First-principles data

We ran r²SCAN+rVV10 on Sb1 Sc3 Te2 (C2/m, no. 12) and found that its ρ_calc is 5.62 g/cm^3, its energy relative to competing phases is 41 meV/atom, its energy of cohesion is 4.68 eV atom⁻¹ and its density of states at the Fermi level is 0.57 per eV per atom.
When the (11-21) surface of Ta2N (P-31m) is calculated with r2SCAN meta-GGA (remark: on (11−21), with the saddle 0.53 eV below the gas), the r2SCAN H2(g) dissociative chemisorption barrier is 0 eV.
When Hg2 S1 Te1 (Pna21, no. 33) is calculated with r²SCAN+rVV10, the ρ_calc is 7.80 g/cm^3, the energy relative to competing phases is 36 meV/atom and the energy of cohesion is 1.93 eV atom⁻¹.
When spinel ZnSc2O4 is calculated with DFT-LDA, the area-weighted mean surface energy from the Wulff construction is 1.46 J/m², the percentage of total facet area from the dominant form in the equilibrium morphology is 45 %, the Wulff shape flatness is 1, the Wulff shape elongation is 1, the Wulff shape sphericity Ψ is 0.943 and the ΔEf (5 nm particle) is -3.109 eV atom⁻¹.
When Pd15 Th4 Zn1 (P4/mmm, no. 123) is calculated with r2SCAN meta-GGA, the B0 is 150 GPa.
When Mg2 Pt1 Si1 (P63/mmc, no. 194) is calculated with r2SCAN meta-GGA, the rigidity modulus is 69 GPa and the modulus of elasticity is 170 GPa.
When Ag16Cu8PtO4(PO4)7 (P1) is calculated with r2SCAN meta-GGA, the rigidity modulus is 19 GPa and the modulus of elasticity is 52 GPa.
When Zr2Ni3Ga5 (Cmc21) is calculated with r2SCAN meta-GGA, the ρ_calc is 7.86 g/cm^3, the energy relative to competing phases is 19 meV/atom, the energy of cohesion is 4.53 eV atom⁻¹ and the density of states at the Fermi level is 0.36 per eV per atom.
We ran r2SCAN meta-GGA on Ge24 Pd1 Sc4 V23 (C2, no. 5) and found that its mean atomic volume is 15.2 Å³ per atom.
We ran RPBE on the (010) surface plane of H1 Mg2 Pd10 (Cmm2, no. 35) and found that its E_ads(H) from RPBE is -0.49 eV, its E_ads(O) from RPBE is 1.21 eV and its difference in energy of adsorption (H minus O) at the GGA-RPBE level is -1.70 eV.
When Ga3 Ir1 N20 O56 (P1, no. 1) is calculated with r²SCAN+rVV10, the rigidity modulus is 9 GPa and the modulus of elasticity is 22 GPa.
We ran DD-r²SCANH with spin-orbit coupling on Ag1 Ga1 Se3 Zn1 (C2221, no. 20) and found that its theoretical energy gap is 1.72 eV.
We ran r2SCAN meta-GGA on the (010) surface of Nb3Pd (Cmmm) and found that its γ_surf is 2.24 J/m².
We ran DFT (PBEsol) on Hf24 Mn1 Si15 (Imm2, no. 44) and found that its rigidity modulus is 100 GPa and its modulus of elasticity is 245 GPa.
We ran HSE06 hybrid DFT on Cd2 Ga1 Li1 S4 (Pmn21, no. 31) and found that its theoretical minimum direct band gap is 3.16 eV.
When the (11-20) surface plane of Fe2 Si3 Ti3 (P63/mcm, no. 193) is calculated with r2SCAN meta-GGA, the γ_surf is 2.24 J/m².
We ran r²SCAN+rVV10 on Ag1 Bi1 Na1 (P-6m2, no. 187) and found that its ΔHf is -0.20 eV atom⁻¹.
When As2 Sn2 Te5 (P-3m1, no. 164) is calculated with vdW-DF-cx, the total magnetic moment per atom is 0.00 Bohr magnetons per atom.
We ran r2SCAN meta-GGA on Ba3Ge5 (Cmcm) and found that its total magnetic moment per atom is 0.00 Bohr magnetons per atom.
We ran r2SCAN meta-GGA on a sulfur interstitial defect (S_i) in C3 Ga1 Ti2 Zr2 (P63/mmc, no. 194) and found that its M_tot(host cell + one S atom) − M_tot(host cell) is 0.00 Bohr magnetons.
We ran the study of adsorption in HSE06+D4 (starting from r²SCAN's structures) on the (100) surface plane of Ga2 O5 Sr2 (Pbca, no. 61) and found that its ΔE_F* (HSE06+D4) is 0.489 eV.
When U3Ni2Si7 (Pm) is calculated with r2SCAN meta-GGA, the max. atomic moment is 2.29 Bohr magnetons, the magnetization is 0.00 T, the Fermi-level spin polarization magnitude is 0.00 % and the lowest energy among non-FM spin configurations, referenced to FM is -25 meV per magnetic atom.
We ran HSE06 with spin-orbit coupling where it matters, averaged at 300 K, over all directions on Cd5 S4 Te1 (I-4m2, no. 119) and found that its average hole effective mass (HSE06) is 0.59 m_e.
When a lithium interstitial defect (Li_i) in orthorhombic dimolybdenum carbide is calculated with r2SCAN meta-GGA, the interstitial lithium binding energy is -2.91 eV, the single-Li insertion potential is -2.91 V, the effective volume of one added lithium atom is 7.7 Å3 and the M_tot(host cell + one Li atom) − M_tot(host cell) is 0.00 Bohr magnetons.